DFT results

In3GaAsSb3 (Pm, No. 6)
functional: PET-MAD-S 1.6 (machine-learned potential)
incompressibility: 47 GPa